Calculations on InGa3N3Sb in Cm with PBEsol yield a DOS within ~0.2 eV of EF of 0.176 states/eV per atom. Calculations on PbSi3 in P-4m2 with r²SCAN yield a volume per atom of 24.3 A^3/atom. Calculations on LaFeGa5 in P4/mmm (in the UFeGa5 lattice) with PBEsol+SOC yield a computed band gap of 0.00 eV. Calculations on Sc2AlSe in R3m with r²SCAN yield a volume per atom of 21.4 A^3/atom.